Simulation summary

| formula | theory | remark | result |
|---|---|---|---|
| Σ77 (8-23)[11-2] symmetric tilt grain boundary in CsCl-type RuAl | r2SCAN | not checked against measurements | grain boundary energy 1.832 J/m²; excess volume per area 0.31 Å |
| the Σ39 (752)[-111] symmetric tilt grain boundary in CsCl-type IrAl | RPBE | not checked against measurements | grain boundary energy 1.217 J/m² |
| Σ9 (221)[1-10] STGB in fcc Al | RPBE | the same calculation in r2SCAN missed its lab check | grain boundary energy 0.450 J/m² |
| Σ17 [001](410) STGB of an fcc rhodium bicrystal | RPBE | the same calculation in r2SCAN missed its lab check | grain boundary energy 1.492 J/m² |
| asymmetric 48.2° grain boundary (5 -7 1)/(-1 -1 1) (Σ15) in bcc W | PBEsol | not checked against measurements | grain boundary energy 2.67 J/m² |
| Σ11 (113)[1-10] symmetric tilt grain boundary in rock-salt HfN | PBEsol | not checked against measurements | grain boundary energy 2.120 J/m² |
| the Σ41 (540)[001] symmetric tilt grain boundary in fcc Ir | RPBE | the same calculation in r2SCAN missed its lab check | grain boundary energy 1.458 J/m² |
| (32-54) twin boundary in TaN with the WC structure | r2SCAN | not checked against measurements | grain boundary energy 3.218 J/m²; excess volume per area 0.57 Å |